First-principles data

CaZn₂Ga₂ in I4/mmm by r²SCAN => ρλ along the worst axis 13.5 ×10⁻¹⁶ Ω m²
Sr₂Ca₈Mg in C2/m by r²SCAN => ρλ along the worst axis 38.3 ×10⁻¹⁶ Ω m², transport spin polarization Pt 18 %
MnNi₆Ir in P4/mmm by r²SCAN => ρλ along the worst axis 9.16 ×10⁻¹⁶ Ω m², transport spin polarization Pt 63 %
LaZrCo₁₀ in Pmmm by r²SCAN => ρλ along the worst axis 24.4 ×10⁻¹⁶ Ω m², transport spin polarization Pt 62 %
Cs₃Na₂AgF₉ in P3̄m1 by r²SCAN => ρλ along the worst axis 376 ×10⁻¹⁶ Ω m², transport spin polarization Pt 100 %
Sc2InTe4 in Cmcm by r²SCAN+rVV10 => ρλ along the worst axis 356 ×10⁻¹⁶ Ω m²
La₄As₃Se in Pmmm by r²SCAN+rVV10 => ρλ along the worst axis 32.1 ×10⁻¹⁶ Ω m²
Ba₂MgAg₄Ge₃ in P4̄m2 by r²SCAN => ρλ along the worst axis 33.6 ×10⁻¹⁶ Ω m²
BaCa2Zn2Ge2 in R-3m by r²SCAN => ρλ along the worst axis 165 ×10⁻¹⁶ Ω m²
Co₅NiAl₆ in Cmmm by r²SCAN => ρλ along the worst axis 37.2 ×10⁻¹⁶ Ω m², transport spin polarization Pt 15 %
Fe₂Rh₃ in C2/m by r²SCAN => ρλ along the worst axis 25.1 ×10⁻¹⁶ Ω m²
Sc₄AuSbO in Cmcm by r²SCAN => ρλ along the worst axis 94.9 ×10⁻¹⁶ Ω m²
Y₅Mg₄Zr in P4/mmm by r²SCAN => ρλ along the worst axis 31.3 ×10⁻¹⁶ Ω m², transport spin polarization Pt -11 %
MnTi₅Te₁₀ in P1̄ by r²SCAN+rVV10 => ρλ along the worst axis 115 ×10⁻¹⁶ Ω m², transport spin polarization Pt -7 %
FeRhCu in P4/nmm by r²SCAN => ρλ along the worst axis 16.0 ×10⁻¹⁶ Ω m², transport spin polarization Pt 52 %
La₂CoNi₃Si₄ in P4̄m2 by r²SCAN => ρλ along the worst axis 13.7 ×10⁻¹⁶ Ω m², transport spin polarization Pt 33 %
Y₃Mg₃CuAgAl in P6̄ by r²SCAN => ρλ along the worst axis 30.0 ×10⁻¹⁶ Ω m²
ZrPt₉Sn₂ in P4/mmm by r²SCAN => ρλ along the worst axis 50.4 ×10⁻¹⁶ Ω m²
Ba₂Mg₄In₃Sn in P4̄m2 by r²SCAN => ρλ along the worst axis 39.2 ×10⁻¹⁶ Ω m²
Pd₁₂Sn₃Sb in P4/mmm by r²SCAN => ρλ along the worst axis 53.2 ×10⁻¹⁶ Ω m²
Ba₄PtAg₂ in C2/m by r²SCAN => ρλ along the worst axis 51.1 ×10⁻¹⁶ Ω m²
La₂NiGa₁₂ in P4/nbm by r²SCAN => ρλ along the worst axis 59.3 ×10⁻¹⁶ Ω m²
Ta2Ga in I4/mcm by r²SCAN => ρλ along the worst axis 21.3 ×10⁻¹⁶ Ω m²
Ba₄PtAg in P4/mmm by r²SCAN => ρλ along the worst axis 29.5 ×10⁻¹⁶ Ω m²